{"compound": "Al₃GaTiO₈", "space_group": "Cm", "method": "hybrid DFT (HSE06)", "average distance between Ga and its 4 nearest neighbours [Å]": 1.952, "average distance between Al and its 4 nearest neighbours [Å]": 1.812}
{"compound": "InGa₃Bi₄S₄", "space_group": "P1", "method": "r2SCAN+D3(BJ)", "average distance between Ga and its 4 nearest neighbours [Å]": 2.466}
{"compound": "In2AlGaSe4", "space_group": "C2", "method": "hybrid DFT (HSE06)", "average distance between Ga and its 4 nearest neighbours [Å]": 2.426, "average distance between Al and its 4 nearest neighbours [Å]": 2.405}
{"compound": "In₂GaBP₃Sb", "space_group": "Amm2", "method": "hybrid DFT (HSE06)", "average distance between Ga and its 4 nearest neighbours [Å]": 2.424}